Computed values

a mean-field microkinetic model on optB88-vdW//rev-vdW-DF2 (worse than guessing on published processes) run on Ru(COD)(CO)₃/(CH₃)₃CNH₂ thermal ALD process for Ru on Ru(0001), doses: 10 Pa for 2 s then 100 Pa for 10 s, with 5 s purges, cod: 1,5-cyclooctadiene (remark: this model missed its lab check; the model has no sink for the precursor's carbon, so any that stays limits growth; no growth of Ru, with solid C favoured; that may be false, as this functional puts deposition too far uphill) finished: net Ru GPC at 100 °C = 0.00 atoms/nm², net Ru GPC at 200 °C = 0.00 atoms/nm², net Ru GPC at 300 °C = 0.00 atoms/nm², net Ru GPC at 400 °C = 0.00 atoms/nm²